Calculated properties

At the rev-vdW-DF2 level, adsorbed SiH$_3$CH$_3$ on Si-terminated NbSi$_2$(10-12) carrying 16.9 pre-adsorbed Nb per nm² (slab cell with a surface area of 1.53 nm²) (remark: an adsorbed state may be short-lived; it may split as it lands; the layer has a lower arrangement that the search missed; the layer is metastable) shows a nearest surface Nb distance from adsorbate C of 2.67 Å, a nearest surface Nb distance from adsorbate H of 1.91 Å, a nearest surface Nb distance from adsorbate Si of 2.62 Å, a largest C-H bond length inside the adsorbate of 1.13 Å, a d(C–Si) in the adsorbate of 1.96 Å and a largest Si-H bond length inside the adsorbate of 1.72 Å.